First-principles data

Within r2SCAN+rVV10, the reaction Si2H6(g) → SiH3* + SiH3* (dissociative adsorption; SiH3 goes to the C atom and SiH3 to the Si atom) at an atom of a step's edge and a top atom bonded to it (bare Si and bare C) on stepped 4H-SiC(000-1) surface with bilayer steps, H-terminated except at the reaction site (2.62 nm² cell) is found to have a Si-C distance at the transition state (a bond that the reaction forms) of 2.11 Å, a Si-Si distance at the transition state (a bond that the reaction forms) of 2.78 Å, a Si-Si distance at the transition state (a bond that the reaction breaks) of 2.43 Å and a lower bound on the transition state's imaginary frequency of 207 cm-1.

Within r2SCAN+rVV10, the etch step (*O)3SiF + CF2(g) → (*O)2SiF-CF2-*O (CF2 inserting into the Si-O back bond) on (101) surface of α-cristobalite SiO2 with 4.9 fluorine atoms per square nanometer (1.63 nm² cell) is found to have a Si-C distance at the transition state (a bond that the reaction forms) of 1.92 Å, a O-C distance at the transition state (a bond that the reaction forms) of 1.70 Å, a Si-O distance at the transition state (a bond that the reaction breaks) of 1.83 Å and a lower bound on the transition state's imaginary frequency of 200 cm-1.